[r²SCAN+U] YNiO₃ [R3̄c]: unscreened plasma energy of free electrons = 2.82 eV, least unscreened plasma energy over polarisations = 2.77 eV, sunlight absorbed by an opaque piece = 71 %, daylight through a 10 nm film = 70 %, width of hyperbolic range = 0.00 eV, mean interband ε2 from 800 to 2500 nm = 5.4